Calculated properties

compound  space group  case  functional  remark  result
orthorhombic Mo5Ta  Cmmm  +2% biaxial (001) strain at constant perpendicular cell length  AM05  -  DOS within ~0.2 eV of E_F 0.524 states/eV per atom
trigonal CdSe3Te3Zn5  P3m1  -  GGA-PBEsol  doubtful: the gap is so narrow that the bands may be crossed or inverted  calculated lowest direct bandgap 0.035 eV